pristine CoSi2(111) terminated by a complete Si–Co–Si triple layer, F atom (bonded to C; one of 2 alike) of intact adsorbed CF2, surface concentration Γ = 0.91 nm⁻² by r2SCAN ΔSCF on r2SCAN+rVV10 geometries (remark: its lab check passed, but had no case like this; at best metastable, as a reacted form is lower) → core-level F 1s binding energy (from the Fermi level, calibrated to one measured line) 685.59 eV
Si(110), with one H on each top Si atom, etch step F2(g) → F (on the site's neighbour H) + F (on the site's own Si), with the surface's Si-H parted, which frees HF (the first reaction of F2 near the Si-Si back bond of (*Si)(*SiH)2SiH), 1.25 nm² cell by rev-vdW-DF2//r2SCAN+rVV10 (remark: not checked against measurements) → reaction energy (from the separated reactants to the product) -6.51 eV
the reaction cyclo[C(CH3)N(CH3)SiN(CH3)]* → SiN(C(CH3)(NCH3))(CH3)* on Ru(10-11) by optB88-vdW//rev-vdW-DF2 (remark: not checked against measurements) → reaction energy (each species adsorbed separately) -0.68 eV
reaction AlH(N(CH3)2)2* → AlH(N(CH3)2)* + N(CH3)2* on Al-terminated Al3Ti(110) by rev-vdW-DF2 → Al-N distance in the transition state (breaking bond) 3.07 Å, magnitude of the transition state's imaginary frequency (rigid slab) 129 cm-1, net Bader charge on the adsorbate in the transition state -1.59 e, zero-point correction to the forward barrier -0.08 eV
amorphous-phase In2O3, In atom (bonded to 6 O; to 5 O without the defect; 2.71 Å from the defect) at interstitial H (charge -1; as a hydroxyl; nearest metals In at 2.7 Å, In at 2.9 Å, In at 2.9 Å, In at 3.0 Å and In at 3.2 Å) by r2SCAN (remark: such values missed their lab check, which had only other elements; a learned potential made the glass; the structure isn't a minimum in HSE06; it may ionize in a larger cell; metals trap two of the electrons, and in HSE06 such forms are almost never as stable as charge +1; includes a lasting rearrangement of the glass) → quadrupole coupling C_Q of ¹¹⁵In 146 MHz, field-gradient asymmetry η 0.74
pair of neutral S and Ru atoms in vacuum, lowest-lying state found, classical elastic scattering, repulsive part of the interaction, vs. relative kinetic energy by scalar-relativistic MP2 (remark: not checked against measurements) → momentum-transfer cross section (at 100 eV) 3.64 Å²
clean Mo(110), reaction C3H7Si* → C3H7* + Si* at a full inhibitor layer of trichloro(propyl)silane (bound by Si(nPr)Cl3 → SiC3H7* + 3 Cl*; 2.0 per nm²), 1.54 nm² of surface per supercell by transition-state theory on optB88-vdW//r2SCAN+rVV10 (remark: r2SCAN+rVV10 missed its lab check on layers' densities and losses; other bonds change too; the products may lie far above their lowest places) → log10 of the reverse rate constant in s⁻¹ (250 °C) 9.1
gaseous MoCp2H⁻, singlet, anion of: bis(cyclopentadienyl)hydridomolybdenum by ωB97X-D3(BJ) → zero-point energy 4.752 eV
Ga vacancy near the interface of Al2O3 on GaN(0001), 4.2 Å into the GaN from interface 2 (N-face (000-1) GaN against Al2O3), site bonded to 4 N by r2SCAN (remark: one site in one model; a metastable level in HSE06; a broken-symmetry spin state; the same calculation in HSE06 missed its lab check) → transition level above valence band of GaN (+1/0) 0.07 eV
a-HfO2 (6.7 OH/nm²), reaction [C6H6N]* + MoO2Cl2 → Cl* + [C6H6N]MoO2Cl at a full inhibitor layer of aniline (bound by aniline + OH* → C6H6N* + H2O; 4.2 per nm²), lateral cell area 1.19 nm², under 10 Pa of gas by transition-state theory on HSE06-D3(BJ)//r2SCAN+rVV10 (remark: not checked against measurements; an unconfirmed saddle; one patch of a glass that a learned potential made; with estimated vibrations) → log10 of the rate constant of the reaction from the adsorbed state in s⁻¹ (400 °C) 5.0
corundum (Al2O3), substitutional N impurity at the O site adjacent to a substitutional C impurity at the O site, charge 0, spin 1/2, about C1 symmetry, nucleus: O with 4 Al at 1.83 to 1.97 Å, 2.55 Å from the atom with the most spin by HSE06 → isotropic ¹⁷O hyperfine coupling a -11.8 MHz, axial ¹⁷O hyperfine coupling b (A∥ = a + 2b) -6.49 MHz, quadrupole coupling eQVzz/h of ¹⁷O 2.93 MHz, field-gradient asymmetry η 0.40, net spin on the atom (in its Voronoi cell) 0.037 electrons, net s spin on the atom (in its PAW sphere) 0.002 electrons
polar orthorhombic (Pca21) ZrO2 with Si on 6.25% of the cation sites, clamped to the polar phase's (001) plane at +3% biaxial strain, in its own lowest orientation, one quasi-random Zr30Si2O64 cell by PBEsol (remark: not checked against measurements; the best-oriented polar phase is strongly distorted) → shortest edge of the pseudocubic cell 4.955 Å, middle edge of the pseudocubic cell 5.189 Å, longest edge of the pseudocubic cell 5.449 Å
BuOH adsorbed on bare Co(0001), associative (non-dissociative) adsorption at 1.19 nm⁻² by vdW-DF2 (remark: the same calculation in r2SCAN+rVV10 missed its lab check) → adsorption energy (negative if bound) -0.61 eV
polar o-phase (Pca21) Hf0.5Zr0.5O2 (110) film with 8 layers of metal ions and vacuum on both sides, polar c axis, alternating Hf and Zr planes, under -1.5% biaxial strain, clean surfaces by r2SCAN+rVV10 (remark: this method missed its lab check) → change from the bulk in the spacing between cation layers 1 and 2 (counted from the surface, mean of both faces) -16.5 %, change from the bulk in the spacing between cation layers 2 and 3 (counted from the surface, mean of both faces) 7.5 %, change from the bulk in the spacing between cation layers 3 and 4 (counted from the surface, mean of both faces) -5.2 %, change from the bulk in the spacing between cation layers 4 and 5 (counted from the surface, mean of both faces) 3.0 %
Ge (space group Fd-3m, no. 227), Al substituting for Ge at the (111) coherent twin boundary, charge state 0, carrier included as in heavily doped material, relative to the bulk site by PBEsol on rescaled r2SCAN geometries (VASP) (remark: not checked against measurements) → site energy (1.2 Å from the fault's middle, in hexagonal stacking) -0.004 eV, site energy (2.1 Å from the fault's middle, in cubic stacking) -0.005 eV
initially bare rutile TiO2(110), after replacing 0.9 O per nm² by 2 Br each, reaction O(surface) + 2 HBr(g) → 2 Br(surface) + H2O(g), 1.15 nm² cell by (RPA+rSE)@PBEsol//r2SCAN+rVV10 (remark: not checked against measurements; a rebuilt layer, which a real surface needn't reach; rSE may overbind here; sensitive to the slab's thickness) → mean reaction energy (from zero up to this coverage) -1.46 eV